First-principles data

Calculations on monoclinic Sn₂GeSe₆ (C2/m, monoclinic) with SevenNet-0+D3(BJ) (machine-learned potential) yield a formation energy of -0.4 eV/atom.

With GGA-PBEsol, we obtain for the (110) surface of MgPb (P4/mmm) (15.7 Å film) (remark: doubtful: it includes the strain energy of another functional's geometry) a γ_surf of 0.5 J/m^2.

Calculations on neutral Vac_O (next to 3 Ga and 1 Sc) in monoclinic Ga₂Sc₂SiO₈ (C2/m, monoclinic) (simulation box of 39 atoms) with r²SCAN yield a calculated largest energy gap near the Fermi level of 3.049 eV and a calculated highest occupied to lowest unoccupied eigenvalue gap of 3.049 eV.

Calculations on tetragonal CuZrHf (I4mm, tetragonal) with GGA-PBEsol yield a second-order elastic constant C13 of 101.2 GPa, a second-order elastic constant C33 of 166.2 GPa, a second-order elastic constant C44 of 72.57 GPa, a νH of 0.307, a longitudinal wave velocity of the polycrystalline aggregate of 4.441 km/s and a transverse elastic wave velocity in the polycrystal of 2.342 km/s.

With GGA-PBEsol, we obtain for the (10-10) surface of La2Pd4CdPb (P-3m1) (4.0 Å film) a γ_surf of 1.4 J/m^2.

Calculations on Cl_S in a sheet of SnS₂ (sublattice concentration 1/24) with PBEsol+D3 yield a vacuum work function of 5.4 eV.

With GGA-PBEsol, we obtain for neutral Gaᵢ in trigonal AlGaInN₃ (P3m1, trigonal) (simulation box of 36 atoms) a max. displacement of host atoms of 0.734 Å.

Calculations on Zr_Sc (site 1 of 2) in rhombohedral Sc₃GaO₆ (R-3, rhombohedral) (sublattice concentration 1/12) with r²SCAN yield an energy of substitution of 2.2 eV.